{"formula": "BCl(ads) on Ru(0001)", "xc": "rev-vdW-DF2", "smallest bond length between B of the adsorbate and Ru of the surface [angstrom]": 2.13, "intra-adsorbate B–Cl bond length [angstrom]": 1.75}